First-principles data

formula; symmetry; system; method; total spin population on the Fe atoms [electrons]; total spin population on the Ga atoms [electrons]; total spin population on the N atoms [electrons]; total spin population on the Sn atoms [electrons]
wurtzite GaN; P63mc; Fe on Ga's site next to Sn on Ga's site, charge 0, spin 2, about Cs symmetry; r2SCAN on HSE06 geometries; 3.55; 0.08; 0.38; 0.00